{"compound": "orthorhombic FrAuUTe₃ (francium gold uranium telluride)", "space_group": "Cmcm", "method": "r2SCAN+rVV10", "density-of-states mass of conduction electrons [m_e]": 3.2, "effective density of states in the conduction band at 300 K [cm^-3]": 1.4e+20, "energy difference from the first conduction band to the next with the same spin [eV]": 0.14, "valence-band hole effective mass [m_e]": 4.9, "hole DOS effective mass [m_e]": 6.9, "VB effective density of states at 300 K [cm^-3]": 4.6e+20}
{"compound": "monoclinic Cu₂ZnSiS₄", "space_group": "Pc", "method": "r²SCAN", "density-of-states mass of conduction electrons [m_e]": 0.24, "effective density of states in the conduction band at 300 K [cm^-3]": 3e+18, "energy difference between the first and second conduction bands [eV]": 0.41, "valence-band hole effective mass [m_e]": 1.6, "hole DOS effective mass [m_e]": 2.0, "VB effective density of states at 300 K [cm^-3]": 7.2e+19}
{"compound": "triclinic C₁₃H₁₆O₂", "space_group": "P1̄", "method": "r2SCAN+rVV10", "density-of-states mass of conduction electrons [m_e]": 11, "effective density of states in the conduction band at 300 K [cm^-3]": 8.9e+20, "energy difference between the first and second conduction bands [eV]": 0.00, "valence-band hole effective mass [m_e]": 4.9, "hole DOS effective mass [m_e]": 4.1, "VB effective density of states at 300 K [cm^-3]": 2.1e+20}
{"compound": "tetragonal Tl₃PdF₆ (thallium palladium fluoride)", "space_group": "I4/m", "method": "r²SCAN", "density-of-states mass of conduction electrons [m_e]": 6.8, "effective density of states in the conduction band at 300 K [cm^-3]": 4.5e+20, "energy difference from the first conduction band to the next with the same spin [eV]": 0.35, "valence-band hole effective mass [m_e]": 1.0, "hole DOS effective mass [m_e]": 1.3, "VB effective density of states at 300 K [cm^-3]": 3.6e+19}
{"compound": "triclinic C₁₀H₈N₂O₄S", "space_group": "P1̄", "method": "r2SCAN+rVV10", "density-of-states mass of conduction electrons [m_e]": 5.1, "effective density of states in the conduction band at 300 K [cm^-3]": 2.9e+20, "energy difference between the first and second conduction bands [eV]": 0.38, "valence-band hole effective mass [m_e]": 5.0, "hole DOS effective mass [m_e]": 5.5, "VB effective density of states at 300 K [cm^-3]": 3.3e+20}
{"compound": "orthorhombic Ba₂HfO₄ (barium hafnium oxide)", "space_group": "Pbam", "method": "r²SCAN", "density-of-states mass of conduction electrons [m_e]": 0.66, "effective density of states in the conduction band at 300 K [cm^-3]": 1.4e+19, "energy difference between the first and second conduction bands [eV]": 0.46, "valence-band hole effective mass [m_e]": 2.2, "hole DOS effective mass [m_e]": 3.7, "VB effective density of states at 300 K [cm^-3]": 1.8e+20}
{"compound": "BaAu2SiSe4", "space_group": "I222", "method": "r2SCAN+rVV10", "density-of-states mass of conduction electrons [m_e]": 0.28, "effective density of states in the conduction band at 300 K [cm^-3]": 3.6e+18, "energy difference between the first and second conduction bands [eV]": 1.77, "valence-band hole effective mass [m_e]": 0.42, "hole DOS effective mass [m_e]": 0.56, "VB effective density of states at 300 K [cm^-3]": 1e+19}
{"compound": "Cs2Be2O3", "space_group": "P21/c", "method": "r²SCAN", "density-of-states mass of conduction electrons [m_e]": 0.46, "effective density of states in the conduction band at 300 K [cm^-3]": 7.9e+18, "energy difference between the first and second conduction bands [eV]": 1.10, "valence-band hole effective mass [m_e]": 8.3, "hole DOS effective mass [m_e]": 15, "VB effective density of states at 300 K [cm^-3]": 1.4e+21}
{"compound": "wurtzite-stannite Cu₂HgGeS₄", "method": "r²SCAN", "density-of-states mass of conduction electrons [m_e]": 0.10, "effective density of states in the conduction band at 300 K [cm^-3]": 8.3e+17, "energy difference between the first and second conduction bands [eV]": 0.65, "valence-band hole effective mass [m_e]": 1.1, "hole DOS effective mass [m_e]": 1.3, "VB effective density of states at 300 K [cm^-3]": 3.8e+19}
{"compound": "La3Cd2Sb3O14", "space_group": "R-3m", "method": "r²SCAN", "density-of-states mass of conduction electrons [m_e]": 0.38, "effective density of states in the conduction band at 300 K [cm^-3]": 5.9e+18, "energy difference between the first and second conduction bands [eV]": 1.84, "valence-band hole effective mass [m_e]": 2.0, "hole DOS effective mass [m_e]": 3.7, "VB effective density of states at 300 K [cm^-3]": 1.8e+20}
{"compound": "orthorhombic (H₃O)BePO₄", "space_group": "Pna2₁", "method": "r²SCAN", "density-of-states mass of conduction electrons [m_e]": 0.55, "effective density of states in the conduction band at 300 K [cm^-3]": 1e+19, "energy difference between the first and second conduction bands [eV]": 1.64, "valence-band hole effective mass [m_e]": 4.1, "hole DOS effective mass [m_e]": 4.4, "VB effective density of states at 300 K [cm^-3]": 2.3e+20}
{"compound": "cubic Fr₂LiLaI₆ (francium lithium lanthanum iodide)", "space_group": "Fm3̄m", "method": "r2SCAN+rVV10", "density-of-states mass of conduction electrons [m_e]": 26, "effective density of states in the conduction band at 300 K [cm^-3]": 3.3e+21, "energy difference between the first and second conduction bands [eV]": 0.03, "valence-band hole effective mass [m_e]": 1.2, "hole DOS effective mass [m_e]": 5.2, "VB effective density of states at 300 K [cm^-3]": 3e+20}
{"compound": "tetragonal K₂InAlSe₄ (potassium indium aluminum selenide)", "space_group": "I4̄", "method": "r2SCAN+rVV10", "density-of-states mass of conduction electrons [m_e]": 0.31, "effective density of states in the conduction band at 300 K [cm^-3]": 4.4e+18, "energy difference between the first and second conduction bands [eV]": 1.63, "valence-band hole effective mass [m_e]": 0.82, "hole DOS effective mass [m_e]": 0.84, "VB effective density of states at 300 K [cm^-3]": 1.9e+19}
{"compound": "triclinic C₁₀H₁₂Br₂CuN₄O₂", "space_group": "P1̄", "method": "r2SCAN+rVV10", "density-of-states mass of conduction electrons [m_e]": 16, "effective density of states in the conduction band at 300 K [cm^-3]": 1.6e+21, "energy difference from the first conduction band to the next with the same spin [eV]": 1.05, "valence-band hole effective mass [m_e]": 3.8, "hole DOS effective mass [m_e]": 4.1, "VB effective density of states at 300 K [cm^-3]": 2.1e+20}
{"compound": "cubic Cs₂PoI₆", "space_group": "Fm3̄m", "method": "r2SCAN+rVV10", "density-of-states mass of conduction electrons [m_e]": 0.76, "effective density of states in the conduction band at 300 K [cm^-3]": 1.7e+19, "energy difference between the first and second conduction bands [eV]": 1.23, "valence-band hole effective mass [m_e]": 1.2, "hole DOS effective mass [m_e]": 4.6, "VB effective density of states at 300 K [cm^-3]": 2.5e+20}
{"compound": "triclinic C₅H₆Br₂S₅", "space_group": "P1̄", "method": "r2SCAN+rVV10", "density-of-states mass of conduction electrons [m_e]": 4.5, "effective density of states in the conduction band at 300 K [cm^-3]": 2.4e+20, "energy difference between the first and second conduction bands [eV]": 0.01, "valence-band hole effective mass [m_e]": 3.3, "hole DOS effective mass [m_e]": 6.1, "VB effective density of states at 300 K [cm^-3]": 3.8e+20}
{"compound": "monoclinic C₁₀H₈Br₂CdN₂", "space_group": "C2/c", "method": "r2SCAN+rVV10", "density-of-states mass of conduction electrons [m_e]": 4.5, "effective density of states in the conduction band at 300 K [cm^-3]": 2.4e+20, "energy difference between the first and second conduction bands [eV]": 0.49, "valence-band hole effective mass [m_e]": 5.9, "hole DOS effective mass [m_e]": 12, "VB effective density of states at 300 K [cm^-3]": 9.9e+20}
{"compound": "GaBF4", "space_group": "I-42m", "method": "r²SCAN", "density-of-states mass of conduction electrons [m_e]": 2.3, "effective density of states in the conduction band at 300 K [cm^-3]": 8.9e+19, "energy difference between the first and second conduction bands [eV]": 1.20, "valence-band hole effective mass [m_e]": 3.2, "hole DOS effective mass [m_e]": 7.1, "VB effective density of states at 300 K [cm^-3]": 4.8e+20}
{"compound": "monoclinic Na₃FeIn₂O₆ (sodium iron indium oxide)", "space_group": "C2/m", "method": "r2SCAN+U", "density-of-states mass of conduction electrons [m_e]": 0.91, "effective density of states in the conduction band at 300 K [cm^-3]": 2.2e+19, "energy difference from the first conduction band to the next with the same spin [eV]": 0.17, "valence-band hole effective mass [m_e]": 4.8, "hole DOS effective mass [m_e]": 11, "VB effective density of states at 300 K [cm^-3]": 8.8e+20}
{"compound": "orthorhombic BaErAgTe₃ (barium erbium silver telluride)", "space_group": "Cmcm", "method": "r2SCAN+rVV10", "density-of-states mass of conduction electrons [m_e]": 0.64, "effective density of states in the conduction band at 300 K [cm^-3]": 1.3e+19, "energy difference between the first and second conduction bands [eV]": 0.27, "valence-band hole effective mass [m_e]": 0.43, "hole DOS effective mass [m_e]": 0.48, "VB effective density of states at 300 K [cm^-3]": 8.3e+18}
{"compound": "monoclinic CsKAuSb (cesium potassium gold antimonide)", "space_group": "P2₁/m", "method": "r2SCAN+rVV10", "density-of-states mass of conduction electrons [m_e]": 0.52, "effective density of states in the conduction band at 300 K [cm^-3]": 9.4e+18, "energy difference between the first and second conduction bands [eV]": 0.69, "valence-band hole effective mass [m_e]": 1.7, "hole DOS effective mass [m_e]": 1.8, "VB effective density of states at 300 K [cm^-3]": 6.3e+19}
{"compound": "triclinic Pd(O₂)Cl₂", "space_group": "P1̄", "method": "r2SCAN+rVV10", "density-of-states mass of conduction electrons [m_e]": 8.8, "effective density of states in the conduction band at 300 K [cm^-3]": 6.5e+20, "energy difference from the first conduction band to the next with the same spin [eV]": 0.00, "valence-band hole effective mass [m_e]": 2.6, "hole DOS effective mass [m_e]": 4.4, "VB effective density of states at 300 K [cm^-3]": 2.3e+20}
{"compound": "monoclinic BiInO₄ (bismuth indium oxide)", "space_group": "P2/c", "method": "r²SCAN", "density-of-states mass of conduction electrons [m_e]": 0.13, "effective density of states in the conduction band at 300 K [cm^-3]": 1.2e+18, "energy difference between the first and second conduction bands [eV]": 3.26, "valence-band hole effective mass [m_e]": 4.6, "hole DOS effective mass [m_e]": 9.5, "VB effective density of states at 300 K [cm^-3]": 7.4e+20}
{"compound": "monoclinic Fe₃O₂F₄", "space_group": "C2/m", "method": "r2SCAN+U", "density-of-states mass of conduction electrons [m_e]": 21, "effective density of states in the conduction band at 300 K [cm^-3]": 2.5e+21, "energy difference from the first conduction band to the next with the same spin [eV]": 0.15, "energy offset to the CBM of the other spin channel [eV]": 0.09, "valence-band hole effective mass [m_e]": 20, "hole DOS effective mass [m_e]": 14}
{"compound": "cubic Ca₃In₂Ge₃O₁₂", "space_group": "Ia3̄d", "method": "r²SCAN", "density-of-states mass of conduction electrons [m_e]": 0.35, "effective density of states in the conduction band at 300 K [cm^-3]": 5.2e+18, "energy difference between the first and second conduction bands [eV]": 2.14, "valence-band hole effective mass [m_e]": 7.3, "hole DOS effective mass [m_e]": 10, "VB effective density of states at 300 K [cm^-3]": 8.3e+20}
{"compound": "LaMg2MnH8", "space_group": "P-3m1", "method": "r²SCAN", "density-of-states mass of conduction electrons [m_e]": 1.2, "effective density of states in the conduction band at 300 K [cm^-3]": 3.2e+19, "energy difference between the first and second conduction bands [eV]": 0.00, "valence-band hole effective mass [m_e]": 2.8, "hole DOS effective mass [m_e]": 9.2, "VB effective density of states at 300 K [cm^-3]": 7e+20}
{"compound": "rhombohedral TlNdS₂ (thallium neodymium sulfide)", "space_group": "R3̄m", "method": "r2SCAN+rVV10", "density-of-states mass of conduction electrons [m_e]": 2.9, "effective density of states in the conduction band at 300 K [cm^-3]": 1.2e+20, "energy difference between the first and second conduction bands [eV]": 0.36, "valence-band hole effective mass [m_e]": 0.36, "hole DOS effective mass [m_e]": 0.37, "VB effective density of states at 300 K [cm^-3]": 5.7e+18}
{"compound": "triclinic Er₂CuGe₄O₁₂", "space_group": "P1̄", "method": "r²SCAN", "density-of-states mass of conduction electrons [m_e]": 7.4, "effective density of states in the conduction band at 300 K [cm^-3]": 5.1e+20, "energy difference from the first conduction band to the next with the same spin [eV]": 1.43, "energy offset to the CBM of the other spin channel [eV]": 1.41, "valence-band hole effective mass [m_e]": 3.6, "hole DOS effective mass [m_e]": 3.9}
{"compound": "monoclinic CaVSi₂O₆", "space_group": "C2/c", "method": "r2SCAN+U", "density-of-states mass of conduction electrons [m_e]": 0.46, "effective density of states in the conduction band at 300 K [cm^-3]": 7.9e+18, "energy difference from the first conduction band to the next with the same spin [eV]": 1.27, "valence-band hole effective mass [m_e]": 44, "hole DOS effective mass [m_e]": 20, "VB effective density of states at 300 K [cm^-3]": 2.3e+21}
{"compound": "Mg2Al2Se3S2", "space_group": "P-3m1", "method": "r2SCAN+rVV10", "density-of-states mass of conduction electrons [m_e]": 1.3, "effective density of states in the conduction band at 300 K [cm^-3]": 3.6e+19, "energy difference between the first and second conduction bands [eV]": 0.02, "valence-band hole effective mass [m_e]": 1.4, "hole DOS effective mass [m_e]": 2.9, "VB effective density of states at 300 K [cm^-3]": 1.2e+20}
{"compound": "monoclinic C₁₆H₈F₆O₂", "space_group": "P2₁/c", "method": "r2SCAN+rVV10", "density-of-states mass of conduction electrons [m_e]": 6.0, "effective density of states in the conduction band at 300 K [cm^-3]": 3.7e+20, "energy difference between the first and second conduction bands [eV]": 0.00, "valence-band hole effective mass [m_e]": 3.0, "hole DOS effective mass [m_e]": 8.4, "VB effective density of states at 300 K [cm^-3]": 6.1e+20}
{"compound": "hexagonal Cu₇P₁₂S₉Br₇", "space_group": "P6₃mc", "method": "r²SCAN", "density-of-states mass of conduction electrons [m_e]": 5.3, "effective density of states in the conduction band at 300 K [cm^-3]": 3.1e+20, "energy difference between the first and second conduction bands [eV]": 0.00, "valence-band hole effective mass [m_e]": 3.2, "hole DOS effective mass [m_e]": 3.9, "VB effective density of states at 300 K [cm^-3]": 2e+20}